Relaxed structures from a DFT study of GaEt3 adsorbed on bare monoclinic HfO2(001)

They can include metastable forms and reference structures, such as a clean host or a free molecule. Learned potentials proposed many of the starting structures, and made any amorphous part.

A slab (C6GaH15Hf32O64), relaxed in r2SCAN+rVV10 with the first 24 atoms held:
118
Lattice="10.179 0 0 0 10.3684 0 0 0 31" pbc="T T F"
O 4.043 3.686 5
O 9.132 3.686 5
O 4.043 8.87 5
O 9.132 8.87 5
O 1.29 1.035 5.263
O 6.38 1.035 5.263
O 1.29 6.219 5.263
O 6.38 6.219 5.263
Hf 2.806 4.949 5.895
Hf 7.896 4.949 5.895
Hf 2.806 10.133 5.895
Hf 7.896 10.133 5.895
Hf 0.106 2.399 6.099
Hf 5.196 2.399 6.099
Hf 0.106 7.583 6.099
Hf 5.196 7.583 6.099
O 1.55 3.67 6.667
O 6.64 3.67 6.667
O 1.55 8.854 6.667
O 6.64 8.854 6.667
O 3.633 1.3 6.998
O 8.723 1.3 6.998
O 3.633 6.484 6.998
O 8.723 6.484 6.998
O 3.929 3.967 7.589
O 9.014 3.969 7.598
O 9.015 9.149 7.593
O 3.925 9.152 7.59
O 0.872 1.604 7.99
O 5.962 1.604 7.983
O 0.867 6.791 7.995
O 5.962 6.788 7.99
Hf 2.466 2.817 8.468
Hf 7.549 2.82 8.473
Hf 2.463 8.002 8.467
Hf 7.554 8 8.476
Hf 4.741 0.242 8.813
Hf 9.836 0.234 8.814
Hf 4.747 5.42 8.818
Hf 9.832 5.423 8.826
O 1.243 4.196 9.275
O 6.324 4.188 9.289
O 1.233 9.365 9.287
O 6.32 9.368 9.283
O 3.196 1.326 9.725
O 8.286 1.317 9.721
O 3.193 6.509 9.729
O 8.274 6.498 9.743
O 3.603 3.87 10.196
O 8.68 3.865 10.214
O 3.58 9.048 10.2
O 8.672 9.028 10.21
O 5.559 1.019 10.632
O 0.451 0.986 10.653
O 0.444 6.172 10.674
O 5.544 6.19 10.658
Hf 2.051 4.953 11.107
Hf 7.142 4.968 11.126
Hf 2.031 10.121 11.119
Hf 7.144 10.15 11.098
Hf 4.34 2.386 11.457
Hf 9.42 2.377 11.461
Hf 9.382 7.53 11.504
Hf 4.3 7.557 11.457
O 0.873 3.542 11.894
O 5.963 3.565 11.937
O 0.809 8.748 11.94
O 5.88 8.806 11.928
O 2.851 1.238 12.336
O 7.939 1.246 12.336
O 2.835 6.416 12.351
O 7.901 6.406 12.393
O 3.202 3.899 12.902
O 3.14 9.078 12.913
O 8.227 9.096 12.897
O 8.3 3.886 12.963
O 0.136 1.545 13.277
O 5.231 1.528 13.264
O 0.089 6.709 13.335
O 5.202 6.738 13.277
Hf 1.651 2.768 13.777
Hf 6.707 2.769 13.826
Hf 1.577 7.954 13.827
Hf 6.621 8.056 13.789
Hf 9.087 0.223 14.022
Hf 3.958 0.253 14.019
Hf 3.974 5.438 14.054
Hf 9.084 5.349 14.162
O 5.502 4.141 14.626
O 0.553 4.197 14.588
O 0.434 9.361 14.65
O 5.458 9.378 14.678
O 7.816 1.421 14.934
O 2.755 1.511 14.944
O 2.726 6.695 14.941
O 7.824 6.9 14.953
H 8.52 3.613 15.478
C 8.32 4.291 16.335
H 5.163 7.284 16.283
H 0.428 7.142 16.445
H 7.261 4.101 16.548
H 5.146 5.521 16.561
Ga 8.167 6.362 16.801
H 9.073 9.207 16.922
C 5.221 6.501 17.048
H 0.08 3.876 17.223
C 9.89 7.207 17.274
C 9.205 3.706 17.442
H 9.044 2.63 17.556
H 4.324 6.626 17.663
C 9.662 8.666 17.673
H 0.417 9.222 17.793
C 6.516 6.594 17.853
H 0.184 6.658 18.094
H 8.986 4.172 18.407
H 6.572 7.566 18.354
H 6.516 5.844 18.65
H 9.107 8.733 18.611

A slab (C6GaH15Hf32O64), relaxed in r2SCAN+rVV10 with the first 24 atoms held:
118
Lattice="10.179 0 0 0 10.3684 0 0 0 31" pbc="T T F"
O 4.043 3.686 5
O 9.132 3.686 5
O 4.043 8.87 5
O 9.132 8.87 5
O 1.29 1.035 5.263
O 6.38 1.035 5.263
O 1.29 6.219 5.263
O 6.38 6.219 5.263
Hf 2.806 4.949 5.895
Hf 7.896 4.949 5.895
Hf 2.806 10.133 5.895
Hf 7.896 10.133 5.895
Hf 0.106 2.399 6.099
Hf 5.196 2.399 6.099
Hf 0.106 7.583 6.099
Hf 5.196 7.583 6.099
O 1.55 3.67 6.667
O 6.64 3.67 6.667
O 1.55 8.854 6.667
O 6.64 8.854 6.667
O 3.633 1.3 6.998
O 8.723 1.3 6.998
O 3.633 6.484 6.998
O 8.723 6.484 6.998
O 3.924 3.969 7.598
O 9.019 3.966 7.588
O 3.925 9.149 7.592
O 9.014 9.152 7.592
O 0.873 1.603 7.983
O 5.963 1.602 7.989
O 0.874 6.787 7.989
O 5.957 6.79 7.994
Hf 2.459 2.819 8.473
Hf 7.556 2.817 8.467
Hf 2.465 7.999 8.476
Hf 7.552 8.001 8.469
Hf 4.747 0.233 8.813
Hf 9.832 0.243 8.814
Hf 4.743 5.423 8.825
Hf 9.837 5.42 8.817
O 1.234 4.186 9.29
O 6.331 4.194 9.275
O 1.23 9.366 9.284
O 6.32 9.36 9.292
O 3.197 1.317 9.719
O 8.287 1.326 9.724
O 3.185 6.497 9.742
O 8.284 6.508 9.728
O 3.591 3.865 10.213
O 8.692 3.869 10.194
O 3.583 9.026 10.209
O 8.668 9.048 10.204
O 0.472 1.02 10.632
O 5.543 0.987 10.652
O 0.456 6.192 10.656
O 5.536 6.175 10.673
Hf 7.139 4.95 11.107
Hf 2.054 4.97 11.125
Hf 2.054 10.147 11.098
Hf 7.119 10.12 11.122
Hf 4.33 2.377 11.459
Hf 9.431 2.387 11.455
Hf 4.296 7.532 11.506
Hf 9.391 7.556 11.458
O 5.96 3.542 11.896
O 0.87 3.572 11.941
O 0.788 8.808 11.931
O 5.895 8.756 11.955
O 2.85 1.245 12.333
O 7.945 1.236 12.334
O 2.815 6.408 12.392
O 7.928 6.411 12.35
O 8.29 3.893 12.896
O 3.136 9.095 12.891
O 8.224 9.075 12.923
O 3.209 3.886 12.959
O 0.145 1.532 13.263
O 5.226 1.541 13.274
O 0.118 6.733 13.276
O 5.189 6.707 13.337
Hf 1.611 2.78 13.83
Hf 6.746 2.757 13.774
Hf 1.539 8.046 13.788
Hf 6.657 7.964 13.845
Hf 3.986 0.229 14.015
Hf 9.06 0.246 14.017
Hf 9.056 5.439 14.043
Hf 4.007 5.34 14.162
O 0.396 4.145 14.631
O 5.652 4.186 14.59
O 0.382 9.375 14.677
O 5.496 9.363 14.668
O 2.716 1.423 14.932
O 7.85 1.498 14.942
O 7.83 6.705 14.943
O 2.757 6.905 14.951
H 3.396 3.6 15.446
C 3.204 4.289 16.296
H 0.201 7.389 16.396
H 2.133 4.158 16.488
H 5.75 6.54 16.462
H 0.197 5.618 16.575
Ga 3.187 6.378 16.785
H 5.035 8.096 16.83
C 0.278 6.568 17.118
C 5.022 7.04 17.117
H 5.102 3.794 17.23
C 4.036 3.659 17.419
H 3.835 2.589 17.512
H 9.574 6.649 17.759
C 1.588 6.625 17.904
H 3.806 4.119 18.383
H 1.671 7.582 18.429
C 5.477 6.884 18.572
H 1.595 5.854 18.681
H 6.455 7.343 18.741
H 5.56 5.834 18.862
H 4.774 7.354 19.264

A slab (C6GaH15Hf32O64), relaxed in r2SCAN+rVV10 with the first 24 atoms held:
118
Lattice="10.179 0 0 0 10.3684 0 0 0 31" pbc="T T F"
O 4.043 3.686 5
O 9.132 3.686 5
O 4.043 8.87 5
O 9.132 8.87 5
O 1.29 1.035 5.263
O 6.38 1.035 5.263
O 1.29 6.219 5.263
O 6.38 6.219 5.263
Hf 2.806 4.949 5.895
Hf 7.896 4.949 5.895
Hf 2.806 10.133 5.895
Hf 7.896 10.133 5.895
Hf 0.106 2.399 6.099
Hf 5.196 2.399 6.099
Hf 0.106 7.583 6.099
Hf 5.196 7.583 6.099
O 1.55 3.67 6.667
O 6.64 3.67 6.667
O 1.55 8.854 6.667
O 6.64 8.854 6.667
O 3.633 1.3 6.998
O 8.723 1.3 6.998
O 3.633 6.484 6.998
O 8.723 6.484 6.998
O 3.928 3.968 7.587
O 9.014 3.966 7.596
O 3.928 9.151 7.589
O 9.014 9.15 7.598
O 0.87 1.606 7.993
O 5.962 1.605 7.987
O 0.87 6.79 7.993
O 5.961 6.789 7.988
Hf 2.465 2.818 8.465
Hf 7.55 2.819 8.476
Hf 2.466 8 8.468
Hf 7.55 8.003 8.477
Hf 4.747 0.237 8.816
Hf 9.834 0.236 8.819
Hf 4.742 5.424 8.818
Hf 9.834 5.421 8.818
O 1.236 4.188 9.279
O 6.323 4.189 9.287
O 1.241 9.374 9.278
O 6.325 9.372 9.287
O 3.196 1.325 9.726
O 8.282 1.317 9.729
O 3.194 6.509 9.728
O 8.278 6.497 9.733
O 3.589 3.867 10.19
O 8.674 3.853 10.217
O 8.676 9.037 10.219
O 3.597 9.052 10.198
O 5.553 1.013 10.645
O 5.552 6.2 10.648
O 0.446 0.982 10.665
O 0.444 6.167 10.663
Hf 2.037 4.939 11.112
Hf 7.147 4.976 11.111
Hf 2.043 10.127 11.111
Hf 7.143 10.152 11.12
Hf 4.307 2.374 11.448
Hf 9.4 2.358 11.478
Hf 9.404 7.544 11.485
Hf 4.328 7.571 11.465
O 0.842 3.538 11.91
O 5.909 3.604 11.926
O 0.849 8.729 11.908
O 5.93 8.778 11.939
O 2.836 1.233 12.339
O 2.837 6.423 12.342
O 7.934 1.228 12.363
O 7.915 6.429 12.367
O 3.166 3.896 12.889
O 8.243 3.924 12.947
O 3.179 9.08 12.909
O 8.276 9.093 12.955
O 0.108 1.527 13.316
O 5.207 1.554 13.259
O 0.114 6.707 13.303
O 5.208 6.734 13.284
Hf 1.625 2.763 13.797
Hf 6.618 2.874 13.79
Hf 1.613 7.952 13.791
Hf 6.687 7.986 13.828
Hf 3.989 0.241 14.04
Hf 3.933 5.452 14.024
Hf 9.088 0.206 14.107
Hf 9.062 5.41 14.123
O 0.523 4.187 14.607
O 0.485 9.358 14.603
O 5.426 4.19 14.661
O 5.509 9.365 14.672
O 2.756 1.497 14.941
O 7.735 1.541 14.902
O 7.849 6.777 14.946
O 2.733 6.712 14.954
H 7.655 4.285 15.637
H 8.137 9.547 16.022
H 0.028 0.871 16.398
H 9.298 4.221 16.406
C 8.227 4.043 16.564
Ga 7.903 2.057 16.829
H 9.512 8.877 16.902
C 8.773 9.676 16.932
H 5.858 0.608 17.144
C 9.361 0.713 17.093
H 5.376 2.293 17.056
H 7.714 5.995 17.418
C 6.099 1.61 17.521
C 7.633 4.932 17.653
H 8.046 9.468 17.721
H 6.575 4.704 17.798
H 9.844 0.777 18.072
H 8.139 4.751 18.605
C 5.942 1.649 19.043
H 4.933 1.375 19.365
H 6.149 2.644 19.444
H 6.635 0.959 19.535

A slab (C6GaH15Hf32O64), relaxed in r2SCAN+rVV10 with the first 24 atoms held:
118
Lattice="10.179 0 0 0 10.3684 0 0 0 31" pbc="T T F"
O 4.043 3.686 5
O 9.132 3.686 5
O 4.043 8.87 5
O 9.132 8.87 5
O 1.29 1.035 5.263
O 6.38 1.035 5.263
O 1.29 6.219 5.263
O 6.38 6.219 5.263
Hf 2.806 4.949 5.895
Hf 7.896 4.949 5.895
Hf 2.806 10.133 5.895
Hf 7.896 10.133 5.895
Hf 0.106 2.399 6.099
Hf 5.196 2.399 6.099
Hf 0.106 7.583 6.099
Hf 5.196 7.583 6.099
O 1.55 3.67 6.667
O 6.64 3.67 6.667
O 1.55 8.854 6.667
O 6.64 8.854 6.667
O 3.633 1.3 6.998
O 8.723 1.3 6.998
O 3.633 6.484 6.998
O 8.723 6.484 6.998
O 3.925 3.966 7.595
O 9.015 3.966 7.591
O 3.922 9.152 7.601
O 9.017 9.15 7.587
O 0.876 1.599 7.985
O 5.961 1.601 7.99
O 0.875 6.784 7.979
O 5.964 6.784 7.988
Hf 2.463 2.817 8.477
Hf 7.551 2.818 8.469
Hf 2.458 8 8.475
Hf 7.555 7.999 8.468
Hf 4.742 0.24 8.823
Hf 9.836 0.237 8.814
Hf 4.744 5.422 8.817
Hf 9.835 5.424 8.814
O 1.229 4.179 9.291
O 6.317 4.178 9.294
O 1.229 9.362 9.297
O 6.318 9.363 9.287
O 3.191 1.317 9.738
O 8.289 1.325 9.721
O 3.197 6.503 9.721
O 8.288 6.507 9.723
O 3.584 3.851 10.214
O 8.67 3.866 10.2
O 3.585 9.049 10.226
O 8.685 9.052 10.19
O 0.465 1.014 10.647
O 0.476 6.21 10.628
O 5.546 1.002 10.659
O 5.546 6.186 10.656
Hf 7.123 4.94 11.118
Hf 2.054 4.968 11.11
Hf 2.045 10.143 11.126
Hf 7.131 10.128 11.108
Hf 4.31 2.357 11.491
Hf 9.402 2.377 11.454
Hf 4.331 7.567 11.476
Hf 9.428 7.57 11.454
O 0.784 3.638 11.942
O 5.931 8.759 11.944
O 5.9 3.576 11.951
O 0.851 8.767 11.959
O 7.929 1.228 12.334
O 2.857 6.435 12.338
O 7.932 6.429 12.334
O 2.831 1.221 12.376
O 3.139 3.91 12.906
O 8.23 3.892 12.911
O 8.281 9.064 12.87
O 3.178 9.086 12.998
O 0.13 1.541 13.261
O 5.202 1.513 13.321
O 0.149 6.706 13.253
O 5.225 6.724 13.295
Hf 6.673 2.767 13.834
Hf 1.539 2.859 13.817
Hf 6.773 7.907 13.776
Hf 1.604 7.965 13.854
Hf 9.057 0.242 14.01
Hf 3.991 5.399 14.039
Hf 9.084 5.41 14.019
Hf 3.879 0.292 14.147
O 5.51 4.147 14.669
O 0.356 4.174 14.711
O 0.333 9.313 14.652
O 5.718 9.359 14.682
O 7.861 1.516 14.929
O 2.7 1.684 14.933
O 2.659 6.551 14.919
O 7.876 6.675 14.941
H 2.341 9.702 15.452
H 5.556 6.55 16.137
H 5.471 1.906 16.245
H 3.108 8.312 16.194
C 3.105 9.406 16.204
Ga 5.179 9.67 16.563
C 5.463 1.2 17.085
H 4.182 6.703 17.247
C 5.269 6.768 17.175
H 7.622 1.139 17.376
H 2.359 0.642 17.462
C 2.456 9.925 17.495
C 5.799 8.13 17.62
H 6.894 8.133 17.578
H 1.46 9.498 17.638
H 4.573 1.48 17.657
H 5.692 5.947 17.761
C 6.721 1.383 17.938
H 6.827 2.414 18.288
H 3.053 9.665 18.374
H 5.543 8.306 18.67
H 6.691 0.74 18.822
